Calculated properties

* 4H-SiC in P6$_3$mc, F–Ga complex (F$_\text{C}$–Ga$_\text{Si}$), 4H stacking, defect charge +2, Si site with 4×C at 1.89 to 1.90 Å plus C site with 4×Si at 1.89 Å: DFT-r2SCAN (remark: such values missed their lab check) initial-state C 1s binding-energy shift from the perfect crystal (one atom 3.2 Å from the defect's centre, the lower in value of 2 sorts there) 1.00 eV, initial-state C 1s binding-energy shift from the perfect crystal (one atom 3.2 Å from the defect's centre, the higher in value of 2 sorts there) 1.12 eV, initial-state C 1s binding-energy shift from the perfect crystal (one atom 3.3 Å from the defect's centre) 1.06 eV, initial-state C 1s binding-energy shift from the perfect crystal (one atom 3.4 Å from the defect's centre) 1.09 eV, initial-state Si 2p binding-energy shift from the perfect crystal (mean over 2 atoms 3.6 Å from the defect's centre) 0.46 eV, initial-state Si 2p binding-energy shift from the perfect crystal (mean over 2 atoms 3.9 Å from the defect's centre) 0.53 eV